Calculated properties

DFT (PBE) run on Nb3Al8 (space group C2/m), (110) surface, 10.6 Å film finished: surface energy σ = 1.84 J/m^2